Computed values

- the aqueous cleavage of the Si-O bond of SiF3-OSi(NH2)3 (a cluster model of silicon oxynitride) by F⁻, 3 further explicit waters, etchant at 1 mol/L, associative path: ωB97M-V/SMD//B3LYP-D4 (remark: this method missed its lab check; the change with temperature is unreliable) effective activation Gibbs energy at 80 °C (maximum rise above the lowest preceding minimum, reactants included) 50.0 kJ mol⁻¹, log10(k_Eyring/s⁻¹) per bond at 80 °C with 1 mol/L etchant 5.5
- breaking of the Si–O bond by aqueous HF plus H₃O⁺ in a Si(NHSiH₃)₂(OH)-OSiH₃ cluster representing silicon oxynitride, 3 extra explicit H2O, [preassociated etchant] = 1 M, associative mechanism: ωB97M-V/SMD//B3LYP-D4 (remark: this method missed its lab check; the change with temperature is unreliable) effective activation Gibbs energy at 80 °C (maximum rise above the lowest preceding minimum, reactants included) 40.9 kJ mol⁻¹, log₁₀(k_TST/s⁻¹) per bond (80 °C, [preassociated etchant] = 1 M) 6.8
- aqueous-phase Si–N bond cleavage by H2O, aided by H₃PO₄, in the SiO_xN_y model cluster Si(OSiH₃)₃-NHSiH₃, 3 additional explicit water molecules, 1 M etchant, associative mechanism: ωB97M-V/SMD//B3LYP-D4 (remark: this method missed its lab check; the change with temperature is unreliable; ωB97M-V's Si-N barriers are far below those from measured etch rates) effective activation Gibbs energy at 80 °C (maximum rise above the lowest preceding minimum, reactants included) 73.6 kJ mol⁻¹, log10(k_Eyring/s⁻¹) per bond at 80 °C with 1 mol/L etchant 2.0, effective activation Gibbs energy at 160 °C (maximum rise above the lowest preceding minimum, reactants included) 90.7 kJ mol⁻¹, log10(k_Eyring/s⁻¹) per bond at 160 °C with 1 mol/L etchant 2.0
- aqueous cleavage of the Ge-S bond of Ge(OH)3-SGeH3 (a cluster model of sulfur-passivated germanium) by F⁻, 3 additional explicit water molecules, 1 M etchant, associative mechanism: ωB97M-V/SMD//B3LYP-D4 (remark: this method missed its lab check; the change with temperature is unreliable) effective activation Gibbs energy at 80 °C (maximum rise above the lowest preceding minimum, reactants included) 59.1 kJ mol⁻¹, log10(k_Eyring/s⁻¹) per bond at 80 °C with 1 mol/L etchant 4.1